Simulation summary

| Crystal | Symmetry | System | Theory | Remark | ΔH_f [eV/atom] |
|---|---|---|---|---|---|
| tetragonal ordered Sc0.5In0.5N | P4/mmm, tetragonal | - | PET-MAD-S 1.6 (machine-learned potential) | - | -1.05 |
| rhombohedral ordered GaP0.2As0.8 | R3m, rhombohedral | - | PBE | - | -0.36 |
| rhombohedral ordered In0.5AlGa0.5O3 | R3, rhombohedral | - | SevenNet-l3i5 (machine-learned potential) | - | -2.31 |
| trigonal Ba3Zn3P2TeO14 | P321, trigonal | - | PBE | - | -2.21 |
| CoPt2Ni | Pmmm | - | PBE | doubtful: it includes the strain energy of another functional's geometry | -0.08 |
| monoclinic ordered WSe0.25Te1.75 | Pm, monoclinic | sheet, 1-layer-thick film | PBE+D3(BJ) | - | -0.06 |
| WMoO6 | Imma | - | LDA | - | -2.38 |
| GaAl3Sb2As2 | Pm | - | LDA | - | -0.29 |